At the hybrid DFT (HSE06) level, Cd3SbI2Cl (#6) shows an assured valence-band Fermi surface complexity factor Nv*K* from HSE06 of 2.6, an assured m*_DOS,h (HSE06) of 0.69 mₑ, a HSE06 conduction-band complexity factor of 1, a HSE06 electron effective mass along the lightest direction of 0.19 mₑ, a largest principal electron effective mass (HSE06) of 0.26 mₑ and a minimum vertical separation between the two lowest conduction bands near the CBM (HSE06) of 0.52 eV.